ordered Mg1.5Zn3.5Au (space group R-3m); DFT-r2SCAN; number of electrons in occupied 5d states per Au atom: 9.8; occupied Au 5d band centre relative to E_F: -5.23 eV; number of electrons in occupied 3d states per Zn atom: 10; occupied Zn 3d band centre relative to E_F: -7.97 eV
Ba2CuAu3Ge4 (space group P-4m2); DFT-r2SCAN; number of electrons in occupied 4s states per Ge atom: 1.7; occupied Ge 4s band centre relative to E_F: -8.27 eV; number of electrons in occupied 4p states per Ge atom: 3.2; occupied Ge 4p band centre relative to E_F: -2.86 eV